Computed values

formula; system; theory; remark; result
amorphous oxide with a metal composition of In:Ga:Zn = 1:1:2; "Zn atom (bonded to 4 O; 3.12 Å from the defect) at an O vacancy (charge 0; the missing O was bonded to 2 In and 1 Ga; nearest metals In at 2.0 Å, In at 2.4 Å, Ga at 2.6 Å, Zn at 3.1 Å and In at 3.8 Å)"; r²SCAN; "such values missed their lab check; a learned potential made the glass"; "quadrupole coupling C_Q of ⁶⁷Zn -21.8 MHz; field-gradient asymmetry η 0.74"
amorphous oxide with a metal composition of In:Ga:Zn = 2:2:1; "Ga atom (with a share of the trapped electrons; neighbours O at 1.89, 1.90 and 1.90 Å; nearest metal In at 2.59 Å; 2.83 Å from the defect) at interstitial H (charge -1; as a hydroxyl; nearest metals Zn at 2.3 Å, Zn at 2.4 Å, Ga at 2.7 Å, Zn at 2.7 Å and Ga at 2.7 Å)"; HSE06 ΔSCF on r2SCAN geometries; "not checked against measurements; a learned potential made the glass; the structure isn't a minimum in HSE06; metals trap two of the electrons, and in HSE06 such forms are almost never as stable as charge +1; without the cell's charged background, about 0.2 eV higher per unit of positive charge"; core-level Ga 2p binding-energy shift (relative to its element's mean in the defect-free film) -0.57 eV